Simulation summary

Crystal, Case, Functional, Remark, ¹¹⁵In C_Q [MHz]
amorphous InGaO_x (In/Ga = 2/1), "In atom (bonded to 6 O at 2.05 to 2.54 Å), pristine, quenched model 3", LAK on r²SCAN geometries, "such values missed their lab check, which had only other elements; a learned potential made the glass", -231